When a (010)-oriented Cd3SeTe2 surface (Cc) (6.7 Å thick) is calculated with HSE06, the surface energy γ is 0.3 J/m2.
When the (11-20) surface of SrPdGa2 (R-3m) (6.5 Å film) is calculated with PET-MAD-S 1.6 (machine-learned potential), the surface energy γ is 1.0 J/m2.